Simulation summary

r2SCAN ΔSCF predicts that a defect pair of a Li interstitial and Be on the Ga site (Li_i–Be_Ga) in zinc-blende gallium arsenide (F-43m) (charge 0, atom: As with 1 Be at 2.35 Å, 3 Ga at 2.46 to 2.49 Å and 1 Li at 2.68 Å, 2.3 Å from the defect) (remark: such values missed their lab check; one k-point can split like atoms by about 0.3 eV) has a ΔBE(As 3d) vs. defect-free bulk of -0.09 eV, an initial-state contribution to the As 3d core-level shift relative to the perfect crystal of -0.12 eV and a screening contribution to the As 3d binding-energy shift with respect to the pristine crystal of 0.03 eV.

r2SCAN ΔSCF on HSE06 geometries gives an As atom (bonded to 2 Ga at 2.52 to 2.56 Å, 1 As at 2.57 Å and 1 In at 2.78 Å; 1.8 Å from the defect's centre; 1.4 Å into the In0.5Ga0.5As from the interface) at an As dangling bond (backed by two Ga and one In) with added F (charge 0; 0.3 Å into the amorphous Al2O3 from the interface) in a stack of Al2O3 on In0.5Ga0.5As(110) (remark: atoms' shifts narrowly missed their lab check; one small model of the interface; the alloy is an ordered stand-in; the passivant doesn't stay bonded at the defect; the defect has rebonded away from its first site) a ΔBE(As 3d) vs. the interior average of defect-free In0.5Ga0.5As of 0.35 eV.

HSE06 ΔSCF on r2SCAN geometries predicts that Be on the B site (Be_B) in cubic boron arsenide (charge -1, atom: As with 3 B at 2.06 Å and 1 Be at 2.13 Å, 2.1 Å from the defect) (remark: such values missed their lab check; one k-point can split like atoms by about 0.3 eV) has a ΔBE(As 3d) vs. defect-free bulk of -1.05 eV.

HSE06 ΔSCF gives an As atom (bonded to 2 Ga at 2.48 to 2.54 Å and 1 As at 2.48 Å; 0.0 Å from the defect's centre; 1.2 Å into the GaAs from the interface) at an As dangling bond (backed by two Ga and one As) (charge -1; 1.2 Å into the GaAs from the interface) in a stack of Al2O3 on GaAs(001) with As termination (remark: atoms' shifts narrowly missed their lab check; one small model of the interface) a ΔBE(As 3d) vs. the interior average of defect-free GaAs of -0.05 eV.